First-principles data

With r2SCAN meta-GGA, we obtain for monoclinic Sr2Al2SiO7 (P21, no. 4) a shear modulus G of 57 GPa and a Young's modulus of 144 GPa.

With r2SCAN meta-GGA, we obtain for orthorhombic SrYAl3O7 (Cmm2, no. 35) a shear modulus G of 59 GPa and a Young's modulus of 151 GPa.

Calculations on Hf4In5Al (P4/m) with r2SCAN+rVV10 yield a shear modulus G of 63 GPa and a Young's modulus of 158 GPa.

With r2SCAN meta-GGA, we obtain for Mg2Au5 (C2/c) a shear modulus G of 27 GPa and a Young's modulus of 76 GPa.

With r2SCAN meta-GGA, we obtain for tetragonal CuAu8 (I4/mmm, no. 139) a shear modulus G of 21 GPa and a Young's modulus of 59 GPa.

With r2SCAN meta-GGA, we obtain for tetragonal Sc5Au2Sb (I4/mcm, no. 140) a shear modulus G of 34 GPa and a Young's modulus of 89 GPa.

With r2SCAN meta-GGA, we obtain for orthorhombic Sc6FeCu5 (Immm, no. 71) a shear modulus G of 38 GPa and a Young's modulus of 101 GPa.

Calculations on Gd24InGa7O48 (Cm) with r2SCAN meta-GGA yield a shear modulus G of 61 GPa and a Young's modulus of 161 GPa.

Calculations on tetragonal TiPd2Zn (I4/mmm, no. 139) with r2SCAN meta-GGA yield a shear modulus G of 61 GPa and a Young's modulus of 163 GPa.

Calculations on hexagonal Ti3Ir2In3 (P-62m, no. 189) with r2SCAN meta-GGA yield a shear modulus G of 74 GPa and a Young's modulus of 192 GPa.

With r2SCAN meta-GGA, we obtain for orthorhombic Mg3RhIn (Cmcm, no. 63) a shear modulus G of 29 GPa and a Young's modulus of 75 GPa.

With r2SCAN meta-GGA, we obtain for monoclinic strontium monoaluminate a shear modulus G of 49 GPa and a Young's modulus of 123 GPa.